Q: What does DFT (PBEsol) give for AgPAsI (Pmm2)?
A: The formation energy is 0.23 eV per atom.

Task: estimate the GFN1-xTB (tight binding) result for MoSSe (P-6m2) (+1.5% biaxial strain in the (0001) plane, other dimensions held) (remark: doubtful: it relaxed to a cell whose proportions differ from the given one's by over 8%).
Answer: lowest optical phonon at the zone centre (negative if imaginary) 16.53 cm⁻¹